DFT results

Task: estimate the r²SCAN+rVV10 result for the reaction C3H9Si* + H2 → C3H10Si + H* at a full inhibitor layer of (dimethylamino)trimethylsilane (bound by SiMe3(NMe2) + H* → SiC3H9* + C2H7N; 0.7 per nm²) on SiOCH, modeled as methylated amorphous SiO₂ with 2.8 Si-CH₃ and 1.4 OH per nm² (1.45 nm² surface unit cell) (remark: one patch of a glass that a learned potential made; the slab may have a lower form).
Answer: dTS(Si–H) of the bond formed in the reaction 1.74 angstrom, dTS(H–O) of the bond formed in the reaction 1.30 angstrom, H-H distance at the transition state, for a bond that the reaction breaks 0.92 angstrom, Si–O separation at the saddle point for the bond that breaks 2.08 angstrom, minimum possible magnitude of the transition state's imaginary frequency 937 1/cm and zero-point vibrational energy (ZPVE) correction to the transition-state energy vs separated reactants 0.11 eV